Computed values

When Rb₂MgCoF₆ in P4/mmm is calculated with r²SCAN+U, the formation enthalpy is -3.1 eV/atom.
When IrOsO₄ in Cmmm is calculated with r2SCAN, the volumetric mass density is 11.61 g/cm3, the E_coh is 5.47 eV/atom and the DOS at EF is 0.19 per eV per atom.